First-principles data

* monoclinic La8IrIn2 [No. 12]: r2SCAN shear modulus G 14.5 GPa, modulus of elasticity 39.1 GPa, Poisson's coefficient ν 0.35, mass density 7.28 g/cm^3, hydrostatic bulk modulus 42.5 GPa, elastic anisotropy (universal index) 1.4
* LaMgGa4 [P6/mmm]: r2SCAN shear modulus G 34.4 GPa, modulus of elasticity 88.3 GPa, Poisson's coefficient ν 0.28, mass density 5.99 g/cm^3, hydrostatic bulk modulus 68.1 GPa, elastic anisotropy (universal index) 1.8
* rhombohedral SrBiO3 [No. 148]: r2SCAN shear modulus G 36.7 GPa, modulus of elasticity 97.3 GPa, Poisson's coefficient ν 0.33, mass density 6.88 g/cm^3, hydrostatic bulk modulus 87.4 GPa, elastic anisotropy (universal index) 0.41
* Ir2WGa [P4/mmm]: r2SCAN shear modulus G 137 GPa, modulus of elasticity 355 GPa, Poisson's coefficient ν 0.30, mass density 18.5 g/cm^3, hydrostatic bulk modulus 289 GPa, elastic anisotropy (universal index) 0.47
* trigonal Sr6Rh2Pt [No. 162]: r2SCAN shear modulus G 11.8 GPa, modulus of elasticity 31.3 GPa, Poisson's coefficient ν 0.33, mass density 4.73 g/cm^3, hydrostatic bulk modulus 30.3 GPa, elastic anisotropy (universal index) 0.41
* tetragonal Ca2MgPd4Sb3 [No. 115]: r2SCAN shear modulus G 18.4 GPa, modulus of elasticity 51.5 GPa, Poisson's coefficient ν 0.40, mass density 6.82 g/cm^3, hydrostatic bulk modulus 81.0 GPa, elastic anisotropy (universal index) 0.74
* tetragonal ScZr2Rh [No. 99]: r2SCAN shear modulus G 42.7 GPa, modulus of elasticity 113 GPa, Poisson's coefficient ν 0.32, mass density 6.73 g/cm^3, hydrostatic bulk modulus 103 GPa, elastic anisotropy (universal index) 0.23
* MgCuZn [Imma]: r2SCAN shear modulus G 60.1 GPa, modulus of elasticity 148 GPa, Poisson's coefficient ν 0.23, mass density 5.71 g/cm^3, hydrostatic bulk modulus 92.3 GPa, elastic anisotropy (universal index) 0.10; vs lab value: MgCuZn (phase not stated): bulk modulus = 58 GPa
* monoclinic Ba2NdAlO5 [No. 4]: r2SCAN shear modulus G 40.7 GPa, modulus of elasticity 102 GPa, Poisson's coefficient ν 0.25, mass density 5.78 g/cm^3, hydrostatic bulk modulus 65.4 GPa, elastic anisotropy (universal index) 0.57
* CaAu3Si [P4/nmm]: r2SCAN shear modulus G 23.3 GPa, modulus of elasticity 64.7 GPa, Poisson's coefficient ν 0.39, mass density 10.7 g/cm^3, hydrostatic bulk modulus 89.4 GPa, elastic anisotropy (universal index) 1.5
* KSn3As3 [Pnma]: r²SCAN+rVV10 shear modulus G 16.8 GPa, modulus of elasticity 40.6 GPa, Poisson's coefficient ν 0.21, mass density 5.08 g/cm^3, hydrostatic bulk modulus 20.9 GPa, elastic anisotropy (universal index) 1.3
* monoclinic La4NiAg [No. 11]: r2SCAN shear modulus G 14.1 GPa, modulus of elasticity 37.0 GPa, Poisson's coefficient ν 0.31, mass density 6.60 g/cm^3, hydrostatic bulk modulus 31.7 GPa, elastic anisotropy (universal index) 0.63
* orthorhombic La6Zn5Si [No. 65]: r2SCAN shear modulus G 26.7 GPa, modulus of elasticity 68.3 GPa, Poisson's coefficient ν 0.28, mass density 6.25 g/cm^3, hydrostatic bulk modulus 51.8 GPa, elastic anisotropy (universal index) 0.43
* Ti5AlGe3 [P63/mcm]: r2SCAN shear modulus G 84.1 GPa, modulus of elasticity 209 GPa, Poisson's coefficient ν 0.24, mass density 5.71 g/cm^3, hydrostatic bulk modulus 135 GPa, elastic anisotropy (universal index) 0.08
* trigonal Rh2Ir2Cu [No. 164]: r2SCAN shear modulus G 129 GPa, modulus of elasticity 335 GPa, Poisson's coefficient ν 0.30, mass density 15.9 g/cm^3, hydrostatic bulk modulus 280 GPa, elastic anisotropy (universal index) 0.41
* hexagonal DyCuIn [No. 189]: r2SCAN shear modulus G 44.4 GPa, modulus of elasticity 113 GPa, Poisson's coefficient ν 0.28, mass density 9.12 g/cm^3, hydrostatic bulk modulus 84.9 GPa, elastic anisotropy (universal index) 1.8